Calculated properties

Formula	System	Theory	Remark	Infrared intensity per cell for polarization perpendicular to the surface [km/mol]
SiO2(101) (α-cristobalite, 4.9 single silanols/nm²)	band of the O-H stretch of OH bonded to Si (one mode per cell) at the reacting site before the step O-SiMe3* + SiH(NMe2)3 → O-SiH(NMe2)2* + SiMe3(NMe2) (earlier: SiMe3(NMe2) binds at O-H and loses NMe2 as HNMe2), 1.6 nm² cell	r²SCAN+rVV10	not checked against measurements	29
(0001)-oriented β-Si3N4 with 6.0 NH2 and 6.0 NH surface species per nm²	band of the antisymmetric N-H stretch of weakly hydrogen-bonded NH2 bonded to Si (one mode per cell) at the reacting site after the step N-H* + Hf(NEtMe)4 → N-Hf(NEtMe)3* + HNEtMe, 1.5 nm² cell	rev-vdW-DF2	not checked against measurements; the product may have lower forms	0.1
H-saturated Si(100)-2×1 (two H per dimer, one on each Si)	band of the umbrella of CH3 bonded to O (2 modes per cell) at the reacting site after the step Si-H* + SiPh(OMe)3 → Si-SiPh(OMe)2* + MeOH, 1.2 nm² cell	r²SCAN+rVV10	not checked against measurements; the product may have lower forms	0.2
a-InGaZnO4 with 6.9 surface OH sites per nm²	band of the bend of OH bonded to Ga and In (one mode per cell) at the reacting site before the step O-H* + ZnEt2 → O-ZnEt* + C2H6, 1.2 nm² cell	rev-vdW-DF2	not checked against measurements; one small patch, and a learned potential made the glass	7.0
hydroxylated m-HfO2(-111) with 2.3 terminal and 2.3 bridging OH groups per nm²	band of the Hf-O stretch of OH bonded to two Hf (the lower in wavenumber of 2 such; one mode per cell) at the reacting site after the step O-H* + HfBr4 → O-HfBr3* + HBr, 1.3 nm² cell	DFT-PBEsol	not checked against measurements; the product may have lower forms; less sure, as it couples to atoms that were held	3.6
bare (110)-oriented W	band of the skeletal bend at C bonded to O and three W (mixed with the W-C stretch of C bonded to O and three W; skeletal bend at W bonded to C, O and 10 W; one mode per cell) at the reacting site after the step Ru(dmbd)(CO)3 → Ru(dmbd)(CO)2* + CO* (dmbd = 2,3-dimethylbutadiene), 1.1 nm² cell	r²SCAN+rVV10	not checked against measurements; the product may have lower forms	0.0
H-saturated Ge(100)-2×1 (two H per dimer, one on each Ge)	band of the scissor of CH2 bonded to C and N (mixed with the antisymmetric deformation of CH3 bonded to C; 3 modes per cell) at the reacting site after the step Ge-H* + Hf(NEtMe)4 → Ge-Hf(NEtMe)3* + HNEtMe, 1.3 nm² cell	r²SCAN+rVV10	not checked against measurements; the product may have lower forms	0.9